DFT results

formula & system & theory & remark & log10(k/s⁻¹) from the adsorbed state at 250 °C \\
\hline
amorphous HfO2 surface bearing 6.7 OH groups per nm² & reaction O-H* + Ru(EtCp)(NC4H4) → O-Ru(NC4H4)* + EtCpH (Ru(EtCp)(NC4H4) = (ethylcyclopentadienyl)(pyrrolyl)ruthenium), in-plane cell area 1.19 nm², pressure of the gas 10 Pa & transition-state theory on optB88-vdW//r2SCAN+rVV10 & r2SCAN+rVV10 missed its lab check on sticking probabilities; one patch of a glass that a learned potential made; with estimated vibrations & -8.7 \\
amorphous TiO2 surface bearing 4.1 OH groups per nm² & reaction TiCl4 → TiCl3* + Cl*, in-plane cell area 1.46 nm², pressure of the gas 10 Pa & transition-state theory on ωB97M-V//r2SCAN+rVV10 & r2SCAN+rVV10 missed its lab check on sticking probabilities; one patch of a glass that a learned potential made; the adsorbed molecule has a nearly broken bond; with estimated vibrations & 8.4 \\